[PBEsol] La3CuN in P4/mmm (remark: without LO-TO splitting): highest zone-center phonon frequency = 370 cm-1
[rev-vdW-DF2] yuanjiangite (AuSn) (remark: without LO-TO splitting): highest zone-center phonon frequency = 153 cm-1